DFT-r2SCAN run on Ca5Ge3O11 [P-1, no. 2], at T = 600 K finished: frequency below which heat is carried (50%) = 58 cm-1, frequency below which heat is carried (90%) = 240 cm-1
r2SCAN+U run on CoRhAsO6 [P-31c, no. 163], at T = 300 K finished: frequency below which heat is carried (50%) = 85 cm-1, frequency below which heat is carried (90%) = 203 cm-1
r2SCAN+U run on Cd2Mn3O8 [C2/m, no. 12], at T = 600 K finished: frequency below which heat is carried (50%) = 66 cm-1, frequency below which heat is carried (90%) = 272 cm-1
DFT-r2SCAN run on Cu2C3S3 [P-1, no. 2], at T = 300 K finished: frequency below which heat is carried (50%) = 53 cm-1, frequency below which heat is carried (90%) = 257 cm-1
DFT-r2SCAN run on SmMnSbO [P4/nmm], at 300 K finished: frequency below which heat is carried (50%) = 53 cm-1, frequency below which heat is carried (90%) = 204 cm-1
r2SCAN+U run on Sr2Ni(BO3)2 [C2/m, no. 12], at T = 300 K finished: frequency below which heat is carried (50%) = 70 cm-1, frequency below which heat is carried (90%) = 221 cm-1
DFT-r2SCAN run on MnAl2SeS3 [P1], at 300 K finished: frequency below which heat is carried (50%) = 46 cm-1, frequency below which heat is carried (90%) = 90 cm-1
r2SCAN+rVV10 run on HgCdTe2 [I-42d, no. 122], at T = 300 K finished: frequency below which heat is carried (50%) = 17 cm-1, frequency below which heat is carried (90%) = 76 cm-1